* titanium iridium germanide TiIrGe (Pnma, orthorhombic): r2SCAN magnetic moment 0.00 Bohr magnetons per atom